When ZrLiCsS3 in Cmcm is calculated with r²SCAN, the E_f is -1.74 eV per atom.

We ran r²SCAN on Co3PaP in I4mm and found that its plasma frequency is 2.29 eV, its root-mean-square Fermi velocity is 2.29 ×10⁵ m/s, its ρλ is 22.1 ×10⁻¹⁶ Ω m², its lowest plasma frequency ωp is 1.33 eV, its plasma frequency along the direction where it is highest is 2.65 eV and its resistivity × MFP along the best axis is 16.6 ×10⁻¹⁶ Ω m².

When C12H18CdN2O6 in C2/c is calculated with r2SCAN+rVV10, the effective mass of electrons in the [101] direction is 2.5 m_e.

When K3Ir(CN)6 in Pbcn is calculated with r2SCAN shifted to the HSE06 gap, the long-wavelength refractive index is 1.65, the optical dielectric constant is 2.72, the index of refraction at 589 nm is 1.67, the long-wavelength birefringence is 0.012, the birefringence at 589 nm is 0.012 and the V-number is 43.